DFT results

| Formula | Case | Method | Remark | Segregation energy ΔE_seg from a bulk Mo substitutional site (negative if bound) [eV] |
|---|---|---|---|---|
| Ru at the bcc Mo Σ11 (332)[1-10] symmetric tilt boundary | Mo-site substitution, d = 0.7 Å from the GB plane, GB area per solute 0.93 nm² | DFT-r2SCAN | this method missed its lab check | -1.33 |